DFT results

Q: What does HSEsol give for the (11-20) surface of discandium carbide (Sc2C) in P-3m1 (9.9 Å thick)?
A: The density of states within about 0.2 eV of the Fermi level is 0.437 states/eV per atom.